crystal  case  method  remark  energy (enthalpy) relative to AcBbA BcCaB stacking [meV per unit cell]  interlayer spacing between the facing atomic planes [Å]
a bilayer of α-In2Se3-type In2S3 (fourfold side down) on α-In2Se3-type In2S3 (fourfold side up) midway between AcBbA BcCaB and AcBbA CaAbC stacking  under a vertical pressure of 1 GPa, sites lettered from the bottom, anions in capitals  r2SCAN+rVV10  not checked against measurements; a layer's own planes slip at some shifts, so it may keep its form only by symmetry  31.06  2.994